Simulation summary

1. GeSi2 [P3m1]: HSE06 computed bandgap energy 1.0 eV
2. 2H-WTe2 [P63/mmc], +1.5% uniaxial strain along [1-100], other dimensions held: GW (G0W0 from LDA) computed bandgap energy 1.1 eV [experimental value: WTe2 (1T', 6-layer polytype): band gap 0.06 eV (quantum spin Hall monolayer on bilayer graphene/6H-SiC, scanning tunneling spectroscopy)]
3. InAlSb2 [R3m], -3% uniaxial strain along [0001], other dimensions held: PBEsol computed bandgap energy 0.4 eV
4. Ag2TaNbO6 [R3]: r2SCAN computed bandgap energy 1.9 eV
5. AlBN2 [P3m1]: GW (G0W0 from PBE) computed bandgap energy 5.6 eV
6. InGaO3 [R-3], +1% uniaxial strain along [1-100]: HSE06@PBE computed bandgap energy 3.2 eV [experimental value: unstrained InGaO3 (β-Ga2O3 type, C2/m): band gap 3.3 eV (approximate)]
7. Ta3AlC2 [P6_3/mmc]: rSCAN computed bandgap energy 0.0 eV
8. RbKMg2F6 [P4/mmm], -2.4% biaxial strain in the (001) plane: HSE06@PBE computed bandgap energy 9.8 eV
9. SiO2 [P6222], -2% biaxial strain in the (0001) plane: HSE06@PBE computed bandgap energy 7.4 eV [experimental value: unstrained SiO2 (quartz, P3121): band gap 9.0 eV (approximate)]
10. In3Ga2AlN6 [P3m1]: HSE06@PBE computed bandgap energy 1.1 eV
11. La3Pt3As4 [I-43d]: MS2 computed bandgap energy 0.0 eV
12. Sc2Al2C2Sn [R3m]: LDA computed bandgap energy 0.0 eV